formula  symmetry  system  theory  remark  atomic spin population (Voronoi partitioning) [electrons]
4H-carborundum  P63mc, hexagonal  Mo_Si defect, 4H polytype, charge -1, spin 3/2, on the quasi-cubic site of Si, about Cs symmetry, nucleus: Si with 4 C at 1.85 to 1.91 Å, 3.06 Å from the atom with the most spin, mean of 3 alike  r2SCAN on HSE06 geometries  -  0.020
monoclinic hafnium(IV) oxide  P21/c, monoclinic  Os_Hf defect, charge +3, spin 1/2, about C1 symmetry, nucleus: Hf with 7 O at 2.03 to 2.27 Å, 3.46 Å from the atom with the most spin  PBEsol on HSE06 geometries  -  0.006
diamond cubic Si  Fd-3m  C on Si's site next to Te on Si's site, charge +1, spin 1/2, about C3v symmetry, nucleus: Si with 4 Si at 2.35 to 2.36 Å, 5.51 Å from the atom with the most spin, mean of 3 alike  r2SCAN on HSE06 geometries  sensitive to the k-mesh  0.014